First-principles data

- SnP2O7 (P21/c): a calculation of effective masses (r2SCAN on HSE06's structure, without spin-orbit coupling) distance from the electrons' edge to the other spin's 0.00 eV, electrons' distance to the next band at their edge 0.67 eV, holes' least distance to the next band, among the states near their edge 0.00 eV, hole mass in the lightest direction 3.30 mₑ, hole mass in the heaviest direction 39.87 mₑ, distance from the holes' edge to the other spin's 0.00 eV
- AlTeBr (Pbca): a calculation of effective masses (r2SCAN on HSE06+D3's structure, without spin-orbit coupling) distance from the electrons' edge to the other spin's 0.00 eV, electrons' distance to the next band at their edge 0.17 eV, holes' least distance to the next band, among the states near their edge 0.00 eV, hole mass in the lightest direction 1.38 mₑ, hole mass in the heaviest direction 4.06 mₑ, distance from the holes' edge to the other spin's 0.00 eV
- Ti3SnO8 (Immm): a calculation of effective masses (r2SCAN on HSE06's structure, without spin-orbit coupling) distance from the electrons' edge to the other spin's 0.00 eV, electrons' distance to the next band at their edge 0.57 eV, holes' least distance to the next band, among the states near their edge 0.51 eV, hole mass in the lightest direction 1.62 mₑ, hole mass in the heaviest direction 2.66 mₑ, distance from the holes' edge to the other spin's 0.00 eV
- Zr3GeO8 (I-42m): a calculation of effective masses (r2SCAN on HSE06's structure, without spin-orbit coupling) distance from the electrons' edge to the other spin's 0.00 eV, electrons' distance to the next band at their edge 0.16 eV, holes' least distance to the next band, among the states near their edge 0.00 eV, hole mass in the lightest direction 2.30 mₑ, hole mass in the heaviest direction 2.83 mₑ, distance from the holes' edge to the other spin's 0.00 eV
- AlHTe (Pbca): a calculation of effective masses (r2SCAN on HSE06+D3's structure, without spin-orbit coupling) distance from the electrons' edge to the other spin's 0.00 eV, electrons' distance to the next band at their edge 0.35 eV, holes' least distance to the next band, among the states near their edge 0.00 eV, hole mass in the lightest direction 0.78 mₑ, hole mass in the heaviest direction 1.21 mₑ, distance from the holes' edge to the other spin's 0.00 eV
- Li2CdPO3N (Pmn21): a calculation of effective masses (r2SCAN on HSE06's structure, without spin-orbit coupling) distance from the electrons' edge to the other spin's 0.00 eV, electrons' distance to the next band at their edge 1.66 eV, holes' least distance to the next band, among the states near their edge 0.00 eV, hole mass in the lightest direction 4.13 mₑ, hole mass in the heaviest direction 21.5 mₑ, distance from the holes' edge to the other spin's 0.00 eV